First-principles data

Crystal	Symmetry	System	Method	Result
gaseous Ti(NMe2)3(OSiH3)⁺	-	doublet, cation of: tris(dimethylamido)(siloxo)titanium	ωB97X-D3(BJ)	smallest titanium–nitrogen internuclear separation (central atom to ligand) 1.844 Å; maximum Ti–N distance (central atom to ligand) 2.091 Å; Ti–O distance 1.781 Å; minimum N-Ti-N angle 100 deg; widest N–Ti–N angle 116 deg; smallest N–Ti–O bond angle 105 deg
TiN	Fm-3m	ordered alloy with Zr on 1 of 8 Ti sites, neutral Ti7ZrN8 cell of symmetry Fm-3m, in tension along [100], other stresses relaxed	r2SCAN	shortest Ti–N bond length at peak stress among bonds present in the unstrained crystal 2.04 Å; length of the longest original Ti–N bond at the stress maximum 2.47 Å; shortest Zr–N bond length at peak stress among bonds present in the unstrained crystal 2.16 Å; length of the longest original Zr–N bond at the stress maximum 2.46 Å